Computed values

Compound	Symmetry	System	Method	Remark	Result
added Co atom in a-GeSe	-	mean of per-cell minimum-energy sites	PBEsol on r2SCAN geometries	not checked against measurements; a learned potential made the glass; charge or spin leaves the guest in some cells; an electronic state is unsure	E(0/-1) - E<sub>VBM</sub> 0.62 eV
monoclinic HfO<sub>2</sub>	P2<sub>1</sub>/c	pair made of a Ba dopant on a Hf site and a Ta dopant on a Hf site, net magnetization 1 μB (q = +2), 0 μB (q = +1)	DD-r2SCAN	the host itself traps this carrier about as well	E(+2/+1) - E<sub>VBM</sub> 1.00 eV; E<sub>CBM</sub> - E(+2/+1) 5.58 eV
ordered Ga<sub>0.75</sub>Al<sub>0.25</sub>P	P-43m	La dopant on a Ga site, alloy with ordered site occupancies	DD-RSH-CAM	not converged with the cell's size; less sure for a partly filled d or f shell; a charge may not be stable	E(+1/0) - E<sub>VBM</sub> 0.02 eV; E<sub>CBM</sub> - E(+1/0) 2.35 eV
added Mo atom in a-TeO<sub>2</sub>	-	mean of per-cell minimum-energy sites	DD-PBE0 on r2SCAN geometries	not checked against measurements; a learned potential made the glass	E(+6/+5) - E<sub>VBM</sub> 1.65 eV; E(+5/+3) - E<sub>VBM</sub> 2.11 eV
Si-I	-	pair made of a substitutional In impurity and a substitutional Te impurity, net magnetization 0 μB (q = +1), 1 μB (q = 0)	DD-r2SCAN	depends on the cell's size	E(+1/0) - E<sub>VBM</sub> 1.01 eV; E<sub>CBM</sub> - E(+1/0) 0.14 eV
sapphire (Al<sub>2</sub>O<sub>3</sub>)	-	pair made of a La dopant on an Al site and a Mg dopant on an Al site, minimum-energy configuration at every charge state	DFT-HSE06	not checked against measurements	E(0/-1) - E<sub>VBM</sub> 1.50 eV; dε(0/-1)/dP, referenced to the VBM 4 meV/GPa; pressure coefficient of the energy separation from the (0/-1) level up to the CBM 48 meV/GPa
alpha-AlF<sub>3</sub>	-	interstitial Ag	DFT-HSE06	a lower state may be missing; less sure for a partly filled d or f shell; the carriers may be the host's own; a charge may not be stable; the host's gap may be too narrow; this method missed its lab check	E(+2/+1) - E<sub>VBM</sub> 1.12 eV; E<sub>CBM</sub> - E(+2/+1) 9.42 eV
tetragonal perovskite TiPbO<sub>3</sub>	-	Au dopant on a Ti site	DD-RSH-CAM	spin-orbit coupling matters here, and is left out; less sure for a partly filled d or f shell	E(0/-1) - E<sub>VBM</sub> 0.53 eV; E<sub>CBM</sub> - E(0/-1) 3.33 eV; E(-1/-3) - E<sub>VBM</sub> 1.25 eV; E<sub>CBM</sub> - E(-1/-3) 2.61 eV
β-Si<sub>3</sub>N<sub>4</sub>	P6<sub>3</sub>/m	pair made of a C dopant on a Si site and a C dopant on a Si site, M<sub>tot</sub> = 1 μ_B at q = -1, M<sub>tot</sub> = 0 μ_B at q = -2, metastable state at q = -2	DFT-HSE06	one charge is never the lowest (negative U)	E(-1/-2) - E<sub>VBM</sub> 4.56 eV; E<sub>CBM</sub> - E(-1/-2) 1.21 eV
free-standing single layer of 1T-SnSe<sub>2</sub> with one adsorbed nitrogen atom	-	-	r2SCAN+rVV10 + spin-orbit coupling	the same atoms are lower as another defect; such values missed their lab check	E(+2/+1) - E<sub>VBM</sub> -0.46 eV; E<sub>CBM</sub> - E(+2/+1) 1.53 eV; (+2/+1) transition level referenced to vacuum -6.75 eV; E(+1/0) - E<sub>VBM</sub> 0.13 eV; E<sub>CBM</sub> - E(+1/0) 0.95 eV; (+1/0) transition level referenced to vacuum -6.17 eV
ferroelectric Ta<sub>2</sub>Bi<sub>2</sub>SrO<sub>9</sub>	-	interstitial Mn	DFT-HSE06	a lower state may be missing; less sure for a partly filled d or f shell; a charge may not be stable; the host's gap is unsure; this method missed its lab check	E(+3/+2) - E<sub>VBM</sub> 2.88 eV; E<sub>CBM</sub> - E(+3/+2) 0.88 eV; E(+2/+1) - E<sub>VBM</sub> 3.02 eV; E<sub>CBM</sub> - E(+2/+1) 0.73 eV
α-As<sub>2</sub>Se<sub>3</sub>	-	Ir dopant on an As site, 4e Wyckoff site, 3 Se neighbours, mean distance 2.43 Å	r2SCAN+rVV10 with HSE06 band edges	a lower state may be missing; spin-orbit coupling matters here, and is left out; less sure for a partly filled d or f shell; a charge may not be stable	E(-2/-3) - E<sub>VBM</sub> 1.71 eV; E<sub>CBM</sub> - E(-2/-3) 0.28 eV